orthorhombic zinc metasilicate (space group #31) was studied in DFT-r2SCAN (remark: without LO-TO splitting), where its highest phonon wavenumber at q = 0 (without LO–TO splitting) equals 1252 cm⁻¹.

Within PET-OMAD-S (machine-learned potential), monoclinic In10GaGe (space group #5) (remark: without LO-TO splitting) is found to have a highest phonon wavenumber at q = 0 (without LO–TO splitting) of 127 cm⁻¹.

Within PET-OMat-S (machine-learned potential), Na6SiS (space group P-6m2) (remark: without LO-TO splitting) is found to have a highest phonon wavenumber at q = 0 (without LO–TO splitting) of 235 cm⁻¹.

orthorhombic Nb4CN3 (space group #65) was studied in DFT-PBE (remark: without LO-TO splitting), where its highest phonon wavenumber at q = 0 (without LO–TO splitting) equals 680 cm⁻¹.

orthorhombic W2MoO9 (space group #65) was studied in PET-MAD-S 1.6 (machine-learned potential) (remark: without LO-TO splitting), where its highest phonon wavenumber at q = 0 (without LO–TO splitting) equals 927 cm⁻¹.

Ce2SnSiO8 (space group I-4m2) (+1% biaxial strain in the (110) plane) was studied in DFT-PBE (remark: without LO-TO splitting), where its highest phonon wavenumber at q = 0 (without LO–TO splitting) equals 816 cm⁻¹.

Within PET-OMAD-S (machine-learned potential), cubic Li2TlBiCl6 (space group #225) (remark: without LO-TO splitting) is found to have a highest phonon wavenumber at q = 0 (without LO–TO splitting) of 273 cm⁻¹.

TaRuN2 (space group P-6m2) was studied in DFT-PBE (remark: without LO-TO splitting), where its highest phonon wavenumber at q = 0 (without LO–TO splitting) equals 575 cm⁻¹.